First-principles data

| compound | symmetry | system | functional | remark | ¹⁷⁷Hf isotropic hyperfine parameter a_iso [MHz] | dipolar ¹⁷⁷Hf hyperfine coupling constant T (A∥ = a_iso + 2T) [MHz] |
|---|---|---|---|---|---|---|
| monoclinic HfO2 | P21/c | Nb on Hf's site, charge 0, spin 1/2, about C1 symmetry, nucleus: Hf with 7 O at 2.05 to 2.24 Å, 3.4 Å from the atom with the most spin | HSE06 | hardly checked against measurements for such a metal; the isotropic part lacks core polarization | 6.30 | 0.51 |